First-principles data

Formula	System	Theory	Calculated Eg^dir [eV]
tialite (aluminum titanate)	ε_[001] = -1%, uniaxial	TASK	4.034